| formula | space group | case | method | result |
|---|---|---|---|---|
| TiVO4 | Pmc21 | - | r2SCAN | lattice constant a 3.708 Å; lattice constant b 8.931 Å; lattice constant c 5.791 Å; density 2.820 g/cm³; mean distance to the nearest neighbour 1.794 Å; mean distance from Ti to its 5 nearest neighbours 1.896 Å |
| Ir3Zn7 | C2/m | (100) surface, 6.7 Å film | PBEsol | density of states within about 0.2 eV of the Fermi level 0.394 states/eV per atom |
| Li3YAs2 | - | (10-10) film, about 11 Å thick (on the ordered crystal's own axes), with Ag for the outermost Li | HSEsol | calculated smallest direct gap 0.641 eV |
| Ga6PAs2Sb3 | Cm | neutral vacant Ga site (next to 2 As and 2 Sb), 36-atom cell | PBEsol | calculated gap between filled and empty levels 0.000 eV |
| Ga5P3Se3 | Pm | S-on-Se substitution (2-fold site), 1 in 9 | r2SCAN | calculated widest gap near the Fermi level 1.287 eV; calculated gap between filled and empty levels 1.287 eV |
| Chevrel-phase YMo6S8 | - | neutral vacant S site (next to 4 Mo), 30-atom cell | r2SCAN | density of states within about 0.4 eV of the Fermi level 0.362 states/eV per atom |
| ZrAuIn | P63mc | - | HISS | calculated band gap 0.00 eV |
| Cu4MnTe4 | I-42m | - | PBEsol | density of states within about 0.2 eV of the Fermi level 0.399 states/eV per atom; spin polarisation near the Fermi level 42.92 %; shear modulus (Hill average) 21.72 GPa; Young's modulus (Hill average) 58.38 GPa; elastic constant C11 78.69 GPa; elastic constant C12 52.12 GPa |
| davemaoite (monocalcium silicate) | Pm-3m | Ti-on-Ca substitution, 1 in 8 | r²SCAN+D3(BJ) | substitution energy 3.92 eV |
| Fe5Pt3Pd2 | P4/mmm | - | EAM (force field) | bulk modulus 194 GPa |
| CaPtGa2(001) surface | Cmcm | 10.4 Å film | BEEF-vdW | work function 4.18 eV |
| Hf2CuGe | - | (010) slab, about 8 Å thick (on the ordered crystal's own axes), with Ni for the outermost Cu | PBEsol | work function 3.94 eV |